Simulation summary

Task: estimate the PBEsol result for the CdPb3S4(100) surface (space group No. 44) (8.1-Å-thick slab).
Answer: surface formation energy 0.29 J/m^2

Q: What does r2SCAN give for the Ga2Y2Mg(100) surface (space group No. 127) (7.3-Å-thick slab)?
A: The surface formation energy is 1.44 J/m^2.

Q: What does optB88-vdW give for the BiGaPd2Ti2(110) surface (space group No. 122) (6.5-Å-thick slab) (remark: doubtful: it includes the strain energy of another functional's geometry)?
A: The surface formation energy is 1.53 J/m^2.

Q: What does SCAN+rVV10 give for the Sn4Rh3(100) surface (space group No. 12) (18.8-Å-thick slab) (remark: doubtful: it includes the strain energy of another functional's geometry)?
A: The surface formation energy is 1.73 J/m^2.

Q: What does PBEsol give for the Cd3Mg2Se2Te3(100) surface (space group No. 44) (8.9-Å-thick slab) (remark: doubtful: the cells may differ in a second way, such as a distortion that only some of them made, so their differences needn't come from the stated change)?
A: The surface formation energy is 0.31 J/m^2.

Q: What does HSE06 give for the (100) surface of strontium molybdate (SrMoO4) (space group No. 63) (7.6-Å-thick slab)?
A: The surface formation energy is 0.21 J/m^2.

Task: estimate the PET-OMat-S (machine-learned potential) result for the La3GeS2(11-20) surface (space group No. 164) (6.4-Å-thick slab).
Answer: surface formation energy 0.98 J/m^2

Q: What does r2SCAN+SOC give for the (10-10) surface of Na2ThF6 (space group P321) (5.2 Å film) (remark: doubtful: it includes the strain energy of another functional's geometry)?
A: The surface formation energy is 0.36 J/m^2.